{"formula": "the aqueous cleavage of the B-O bond of B(OH)2-OB(OH)2 (a cluster model of B2O3) by HF", "case": "3 further explicit waters, etchant at 1 mol/L, associative path", "xc": "PBE0-D3(BJ)/SMD//B3LYP-D4", "remark": "this method missed its lab check", "Gibbs energy barrier at 25 °C (largest rise from the reactants or any minimum reached first) [kJ/mol]": 50.3, "log10 of the Eyring rate per bond in s⁻¹ (25 °C, 1 mol/L of etchant)": 4.0}
{"formula": "one Pt atom on free-standing graphene with a hexavacancy (one ring removed)", "xc": "HSE06+rVV10 on r²SCAN+rVV10 geometries", "remark": "the same calculation in r2SCAN+rVV10 missed its lab check", "binding energy (at its deepest site, against the free atom, positive if bound) [eV]": 8.16, "energy relative to an adatom on the pristine sheet (at its deepest site) [eV]": -6.56}